First-principles data

HISS predicts that interstitial-type H defect near the boundary of non-crystalline Al₂O₃ on non-crystalline InGa₃Zn₂O₈ (0.6 Å from interface 1 in a-Al₂O₃, bonded to 1 O for q = +1 and to 2 O for q = -1) (remark: one site in one model; shallow levels aren't counted) has a charge state stable throughout the band gap of amorphous InGa₃Zn₂O₈ of 1 e.

HSE06 hybrid DFT predicts that O vacancy near the amorphous HfO₂/amorphous InGa₃Zn₂O₈ interface (5.5 Å from interface 2 in a-HfO₂, coordinated by 4 Hf) (remark: one site in one model; shallow levels aren't counted; a nearby site is lower; a lower state of another sort isn't counted; a lower structure may be missing) has a charge state stable throughout the band gap of amorphous InGa₃Zn₂O₈ of 2 e.